According to rev-vdW-DF2, Ge in place of one W atom in the top plane of the W(110) surface has a signed vertical distance of Ge above the clean slab's top atoms of 0.32 Å, an off-site displacement of Ge of 0.32 Å, a d_min(Ge–W) of 2.78 Å, an atoms-in-molecules (AIM) charge of germanium of -0.39 e and a maximal displacement magnitude among host atoms of 0.04 Å. According to rev-vdW-DF2, Ge_Ni in NiSi₂(111) (Si-terminated, site depth 0.7 Å) (Ge moves off-site on relaxation) has a signed vertical distance of Ge above the clean slab's top atoms of 1.52 Å, an off-site displacement of Ge of 2.24 Å, a d_min(Ge–Si) of 2.58 Å, an atoms-in-molecules (AIM) charge of germanium of 0.12 e and a maximal displacement magnitude among host atoms of 0.13 Å. At the rev-vdW-DF2 level, a single germanium atom substituted into the palladium lattice 2.3 Å beneath the (111) face shows a signed vertical distance of Ge above the clean slab's top atoms of -2.18 Å, an off-site displacement of Ge of 0.08 Å, a d_min(Ge–Pd) of 2.67 Å, an atoms-in-molecules (AIM) charge of germanium of 0.60 e and a maximal displacement magnitude among host atoms of 0.03 Å. At the rev-vdW-DF2 level, Ge in place of one Zr atom 1.1 Å below the Si-terminated ZrSi2(021) surface (axes c < a < b, Ge relaxes off the site) (remark: metastable, as a structure with a displaced host atom lies lower) shows a signed vertical distance of Ge above the clean slab's top atoms of -0.16 Å, an off-site displacement of Ge of 1.21 Å, a d_min(Ge–Si) of 2.46 Å, an atoms-in-molecules (AIM) charge of germanium of -0.07 e and a maximal displacement magnitude among host atoms of 0.75 Å.